Calculated properties

Q: What does LDA give for ordered NbAs₀.₅P₀.₅ [Imm2]?
A: The average volume per atom is 16.1 Å3/atom.

Task: estimate the PBE+D3(BJ) result for α-lithium aluminium oxide(112̄0) surface [R3̄m] (5.6 Å thick film) (remark: doubtful: it includes the strain energy of another functional's geometry).
Answer: γ_surf 2.69 J/m^2

Task: estimate the PBE result for the V(Zr)× defect in ZrPt₃Si₄ [Pm] (32-atom supercell, elemental reference states).
Answer: ΔEf 1.76 eV

Task: estimate the LDA result for the V(In)× defect in YAg₄In [F4̄3m] (24-atom supercell, elemental reference states) (remark: doubtful).
Answer: ΔEf 2.26 eV

Q: What does PBEsol give for the Pb(Sb) defect (site 1 of 3) in a sheet of BiSb₃Se₂Te₄ (1 out of 6)?
A: The cell parameter a is 4.178 Å, the unit-cell parameter b is 7.273 Å, the thickness d from the bottommost to the topmost atom is 7.119 Å, the avg. dopant–NN distance (6 neighbors) is 3.051 Å and the relative change in area per atom is 0.644 %.

Q: What does PBE give for PdCoOSe(112̄0) surface [R3m] (7.9 Å thick film)?
A: The average DOS within approximately ±0.2 eV of the Fermi level is 0.740 states/eV per atom.

Q: What does PBE0@PBE give for a sheet of Hf2ZrSe6 [C2/m] (3 layers)?
A: The calculated band gap is 1.75 eV.

Q: What does PET-OMat-S+D3(BJ) (machine-learned potential) give for an isolated sheet of diantimony tritelluride [Pnma] (1L)?
A: The formation energy per atom is 0.03 eV atom⁻¹.

Q: What does PET-OMat-S+D3(BJ) (machine-learned potential) give for Sc₂InAl₃N₆ [P31m]?
A: The bulk elastic modulus is 159 GPa.

Q: What does LDA give for a sheet of CdCl2-type NiCl2 [R-3m] (1 layer)?
A: The CBM depth below vacuum is 5.62 eV.

Task: estimate the LDA result for the Ta(Mo) defect in manganese(II) molybdate [P2/c] (1 out of 4) (remark: not the ground state; doubtful: the moment doesn't fit the electron count, so bands are partly filled on this k-mesh).
Answer: total magnetic moment per cell 10.01 μB and highest spin magnetic moment among all atomic sites 2.099 μB

Q: What does PBE give for In₃NAsSb(112̄0) surface [P3m1] (8.3 Å thick film)?
A: The CBM depth below vacuum is 4.43 eV.

Task: estimate the r2SCAN result for the Mg(Cd) defect in hexagonal cadmium monosulfide (1 out of 18).
Answer: energy of substitution -1.67 eV

Q: What does PBE give for CdZnGeS4 [Imma]?
A: The average volume per atom is 20.9 Å3/atom.

Task: estimate the LDA result for Janus SnSSe [P3m1].
Answer: formation energy per atom -0.43 eV atom⁻¹

Q: What does PBEsol give for ordered Cd₀.₂Hg₀.₂Zn₀.₆S [R3m]?
A: The average volume per atom is 21.4 Å3/atom.

Task: estimate the MACE-MPA-0 (machine-learned potential) result for lanthanum ditelluride(100) surface [Pma2] (15.8 Å thick film) (remark: doubtful).
Answer: γ_surf 0.56 J/m^2

Q: What does RPBE give for CoFe(010) surface [Cmmm] (4.0 Å thick film)?
A: The average DOS within approximately ±0.2 eV of the Fermi level is 0.749 states/eV per atom, the spin polarisation in the vicinity of the Fermi level is -65.58 % and the highest spin magnetic moment among all atomic sites is 2.945 μB.

Q: What does PBE give for an isolated sheet of ReMoO₆ (remark: doubtful)?
A: The average DOS within approximately ±0.4 eV of the Fermi level is 0.221 states/eV per atom.

Task: estimate the PBE+D3(BJ) result for an isolated sheet of CdI2-type platinum(IV) selenide (number of layers: 2).
Answer: valence band maximum below the vacuum level 4.80 eV

Q: What does HSE06 give for the In(Cd) defect (site 2 of 2) in Cd₂MnS₃ [P3m1] (5.56% In-doped) (remark: not the ground state; doubtful: the step to a band edge, which was taken from another method's bands, may not hold here)?
A: The calculated E_LUMO − E_HOMO is 0.000 eV.

Task: estimate the MACE-MPA-0+D3(BJ) (machine-learned potential) result for Bi₄Se₃SCl₄ [Pm] (remark: doubtful: the cell and its end members may not have kept one structure).
Answer: alloy formation enthalpy from the Pnma parent compounds BiSCl and BiSeCl 4.532 meV atom⁻¹

Task: estimate the PBE+D3(BJ) result for a sheet of GeS2 [P42/nmc] (1 layer).
Answer: cleaving energy 0.31 J/m^2

Q: What does PBEsol give for the Pd(Cu) defect in copper (1 out of 27)?
A: The average DOS within approximately ±0.4 eV of the Fermi level is 0.269 states/eV per atom.